Calculations on orthorhombic B2VW in Amm2 with HSE06 hybrid DFT yield a computed energy gap of 0.0 eV.